With DFT (r2SCAN), we obtain for ScTiP2 [R-3m] a Sc-site V_zz of 0.49 ×10²¹ V/m², an electric field gradient asymmetry η at the scandium nucleus of 0.00, an absolute value of the nuclear quadrupole coupling constant of scandium of 2.62 MHz, a Sc NQR frequency ν_NQR (highest line) of 0.562 MHz, a Ti-site V_zz of -1.05 ×10²¹ V/m² and an electric field gradient asymmetry η at the titanium nucleus of 0.00.